DFT results

Q: What does DFT (PBEsol) give for the HfNi2Si2 (1 0 0) surface [I4/mmm] (film thickness 7.5 Å) (remark: doubtful: it includes the strain energy of another functional's geometry)?
A: The surface energy is 2.66 J/m².

Q: What does DFT (PBE) give for the ordered Ba0.5Sr0.5HfO3 (1 0 0) surface [I-42m] (film thickness 5.9 Å)?
A: The surface energy is 0.96 J/m².

Task: estimate the WC result for the pyrite-type NiP2 (0 0 1) surface (film thickness 10.8 Å) (remark: doubtful: it includes the strain energy of another functional's geometry).
Answer: surface energy 1.39 J/m²

Q: What does RPBE give for the cubic BSb (1 1 0) surface (film thickness 7.5 Å) (remark: doubtful: it includes the strain energy of another functional's geometry)?
A: The surface energy is 1.03 J/m².

Q: What does DFT (PBEsol) give for the (1 0 0) facet of umangite (Cu3Se2) (film thickness 9.4 Å)?
A: The surface energy is 1.15 J/m².

Task: estimate the DFT (PBE) result for the Cd3S2Te (11-20) surface [P-3m1] (film thickness 8.0 Å).
Answer: surface energy 0.32 J/m²

Q: What does SevenNet-0 (machine-learned potential) give for the NaLuO2 (0 0 1) surface [I41/amd] (film thickness 7.5 Å)?
A: The surface energy is 0.80 J/m².

Task: estimate the DFT (PBEsol) result for the ordered Ga0.5Al0.5Sb (0 1 0) surface [Cm] (film thickness 8.2 Å) (remark: doubtful: it includes the strain energy of another functional's geometry).
Answer: surface energy 0.53 J/m²

Task: estimate the PW91 result for the (100) surface of GeSiO4 [P-421m] (8.5 Å film) (remark: doubtful: it includes the strain energy of another functional's geometry).
Answer: surface energy 0.84 J/m²

Task: estimate the PET-OMat-S (machine-learned potential) result for the PtNiSi2 (1 0 0) surface [Pmn21] (film thickness 7.0 Å).
Answer: surface energy 1.50 J/m²

Q: What does PBE+D4 give for the rock-salt LaSe (0 0 1) surface (film thickness 18.3 Å) (remark: doubtful: it includes the strain energy of another functional's geometry)?
A: The surface energy is 0.68 J/m².

Q: What does DFT (PBEsol) give for the ordered Sc0.5Ga0.5N (11-20) surface [P3m1] (film thickness 5.0 Å)?
A: The surface energy is 1.56 J/m².

Q: What does PET-OMAD-S (machine-learned potential) give for the ZrTi2O (1 0 0) surface [Cmmm] (film thickness 7.0 Å)?
A: The surface energy is 1.69 J/m².

Q: What does rigid-ion Morse (force field) give for the (11-20) surface of ScAlO3 [R3c] (10.1 Å film)?
A: The surface energy is 2.13 J/m².

Task: estimate the DFT (PBE) result for the (11-20) surface of Ga3AsSb2 [P3m1] (4.3 Å film).
Answer: surface energy 0.36 J/m²

Task: estimate the DFT (PBE) result for the Fe2CoNi (1 0 0) surface [I-4m2] (film thickness 3.5 Å).
Answer: surface energy 2.25 J/m²

Q: What does SevenNet-l3i5 (machine-learned potential) give for the ordered Zr0.2Ti0.8N (0 0 1) surface [Immm] (film thickness 7.6 Å)?
A: The surface energy is 2.53 J/m².

Q: What does MACE-MPA-0 (machine-learned potential) give for the MgNiF4 (1 0 0) surface [Cmmm] (film thickness 6.6 Å)?
A: The surface energy is 0.72 J/m².

Task: estimate the r2SCAN+D3(BJ)-ATM result for the Sc3Y2N5 (1 1 0) surface [I4/mmm] (film thickness 9.4 Å) (remark: doubtful: it includes the strain energy of another functional's geometry).
Answer: surface energy 1.26 J/m²

Q: What does PBE+D3(BJ) give for the Si3C (11-20) surface [P3m1] (film thickness 5.1 Å) (remark: doubtful: it includes the strain energy of another functional's geometry)?
A: The surface energy is 1.23 J/m².

Q: What does PET-MAD-S 1.6 (machine-learned potential) give for the TiPtSi2 (1 0 0) surface [Pmn21] (film thickness 8.0 Å)?
A: The surface energy is 1.35 J/m².

Task: estimate the DFT (PBE) result for the In2NAs (11-20) surface [P3m1] (film thickness 5.9 Å).
Answer: surface energy 0.36 J/m²

Task: estimate the DFT (PBE) result for the (010) surface of TiW [Cmmm] (6.8 Å film).
Answer: surface energy 2.47 J/m²

Q: What does DFT-LDA give for the monoclinic ZrO2 (0 1 0) surface [P21/c] (film thickness 10.5 Å) (remark: doubtful: it includes the strain energy of another functional's geometry)?
A: The surface energy is 2.59 J/m².
As measured, ZrO2 (monoclinic, P21/c) has a mean surface energy of 2.9 J/m² (surface enthalpy, hydrated surface, averaged over facets, calorimetry on nanoparticles).

Q: What does WC give for the Pd2Au (0 0 1) surface [Cmcm] (film thickness 9.9 Å) (remark: doubtful: it includes the strain energy of another functional's geometry)?
A: The surface energy is 1.69 J/m².

Task: estimate the MACE-MPA-0 (machine-learned potential) result for the ordered Sn0.5Ge0.5Sb (11-20) surface [R3m] (film thickness 7.3 Å).
Answer: surface energy 0.21 J/m²

Task: estimate the DFT (PBEsol) result for the (311) surface of cubic SrF2 [Fm-3m] (10.6 Å film).
Answer: surface energy 1.01 J/m²
Measurements on SrF2 (fluorite, Fm-3m) find a surface energy of 0.42 J/m² (controlled cleavage).

Task: estimate the vdW-DF-cx result for the Sr4PdPb (1 0 0) surface [Pmn21] (film thickness 10.7 Å) (remark: doubtful: it includes the strain energy of another functional's geometry).
Answer: surface energy 0.71 J/m²

Task: estimate the DFT (PBEsol) result for the CdHgAsI (11-20) surface [R3m] (film thickness 6.9 Å) (remark: doubtful: it includes the strain energy of another functional's geometry).
Answer: surface energy 0.25 J/m²

Q: What does DFT (PBE) give for the CaMgSi (0 1 0) surface [Pnma] (film thickness 11.0 Å) (remark: doubtful: it includes the strain energy of another functional's geometry)?
A: The surface energy is 1.08 J/m².

Task: estimate the revPBE result for the IrCuAl2 (10-10) surface [P63mc] (film thickness 7.2 Å) (remark: doubtful: it includes the strain energy of another functional's geometry).
Answer: surface energy 1.75 J/m²

Task: estimate the PBE+D3(BJ) result for the ordered Cd0.5Hg0.5Te (11-20) surface [P3m1] (film thickness 9.2 Å) (remark: doubtful: it includes the strain energy of another functional's geometry).
Answer: surface energy 0.36 J/m²